Task: estimate the DFT (PBE) result for La$_3$Pb$_7$(100) (Cmmm, No. 65) (slab thickness = 9.5 Å).
Answer: vacuum work function 3.5 eV

Q: What does DFT (r2SCAN) give for a neutral O vacancy (next to 1 Mg and 1 Nb) in Ba3MgNb2O9 (P-3m1) (30-atom cell)?
A: The average outward displacement of the defect's nearest neighbors is 0.153 Å and the max. displacement of host atoms is 0.160 Å.

Q: What does LAK give for Al$_2$AsBi(11$\bar{2}$0) (P3m1, No. 156) (slab thickness = 12.8 Å)?
A: The VBM depth below vacuum is 4.5 eV.

Q: What does MACE-MPA-0+D3(BJ) (machine-learned potential) give for LaLu5Sc2O12 (Cm)?
A: The formation energy is -3.8 eV per atom.

Task: estimate the DFT (r2SCAN) result for cubic CaF$_2$(111) (slab thickness = 15.7 Å).
Answer: surface formation energy 0.5 J/m^2
When the (111) surface of CaF2 (Fm-3m) is measured, the surface energy is 0.45 J/m² (single crystal, (111) face, low temperature, cleavage).

Q: What does PET-MAD-S 1.6 (machine-learned potential) give for In$_2$Ga$_2$Sb$_3$P (R3m, No. 160)?
A: The average volume per atom is 30 Å³ per atom.

Task: estimate the DFT (LDA) result for Ag$_3$Ge(11$\bar{2}$0) (P$\bar{6}$m2, No. 187) (slab thickness = 4.3 Å).
Answer: average nearest-neighbor distance 2.674 Å, slab thickness d between the centres of the outermost atoms 2.747 Å and minimum distance between any two atoms 2.655 Å

Q: What does DFT (PBEsol) give for half-Heusler DyPtBi?
A: The total magnetic moment per atom is 1.6 μB per atom.

Q: What does PET-OMat-S (machine-learned potential) give for Zr4PtPd3Si4 (Pm)?
A: The average volume per atom is 17 Å³ per atom.

Task: estimate the DFT (PBEsol) result for Fe$_2$GeSi (P2$_1$, No. 4).
Answer: formation energy -0.4 eV per atom

Task: estimate the SevenNet-l3i5 (machine-learned potential) result for the (001) surface of ZrO2 (Pnma) (14.5 Å film).
Answer: surface formation energy 0.7 J/m^2
In experiments on ZrO2 (monoclinic, P21/c), the mean surface energy is 3.4 J/m² (surface enthalpy, anhydrous surface, averaged over facets, calorimetry on nanoparticles).

Task: estimate the PBEsol+D3 result for a 2D slab of Sb$_4$Se$_3$Te$_3$ (remark: doubtful).
Answer: conduction band minimum below the vacuum level 4.7 eV

Q: What does DFT (PBE) give for GeSi$_3$ (Cmcm, No. 63)?
A: The calculated band gap is 0.5 eV.

Task: estimate the DFT (PBE) result for Pd$_5$Cu$_2$(100) (C2/m, No. 12) (slab thickness = 5.5 Å).
Answer: average nearest-neighbor distance 2.619 Å, slab thickness d between the centres of the outermost atoms 4.402 Å and minimum distance between any two atoms 2.599 Å

Q: What does DFT (PBEsol) give for CaY2Se4 (P2/m)?
A: The formation energy is -1.9 eV per atom.

Q: What does DFT (PBE) give for LaYO$_3$ (P2$_1$/m, No. 11)?
A: The average volume per atom is 15 Å³ per atom.